First-principles data

According to HSEsol, a (100)-oriented LaNbO₈Si₂ surface (space group I4̄m2, #119) (d_slab = 6.9 Å) has a CBM depth below vacuum of 4.31 eV. At the PBEsol level, a (110)-oriented chalcopyrite As₂CdSn surface (d_slab = 8.7 Å) shows a CBM depth below vacuum of 4.35 eV. In the lab, As2CdSn (I-42d) shows an electron affinity of 4.9 eV.